With LDA, we obtain for a Se-on-F substitution (Se_F) (2-fold site) in PdAgF4 [C2/c, No. 15] (1/16 substitution) (remark: doubtful: it includes the strain energy of another functional's geometry) a ΔE_sub of 1.87 eV.

Calculations on a Cd-on-Al substitution (Cd_Al) (site 2 of 2) in InGaAlSb3 [Pm, No. 6] (1/4 substitution) with LDA (remark: doubtful: it includes the strain energy of another functional's geometry) yield a ΔE_sub of 0.67 eV.

Calculations on BeZnTe2 [Pmc21] with WC (remark: doubtful: it includes the strain energy of another functional's geometry) yield an E_f of -0.37 eV atom⁻¹.

With PBEsol, we obtain for Pd4AgHg2 [Immm] a polycrystalline longitudinal sound velocity of 3.973 km s⁻¹, a S-wave velocity of the polycrystalline material of 1.807 km s⁻¹ and a θ_D from elastic constants of 239.8 K.